Within PET-OMAD-S+D3(BJ) (machine-learned potential), Al6P2As3Sb (Pmm2) is found to have a shear modulus (Hill average) of 35.70 GPa, a Young's modulus (Hill average) of 92.14 GPa, a Poisson's ratio (Hill average) of 0.291, a Vickers hardness (empirical estimate) of 5.390 GPa, a longitudinal speed of sound in a polycrystal of 5.842 km/s and a transverse speed of sound in a polycrystal of 3.174 km/s.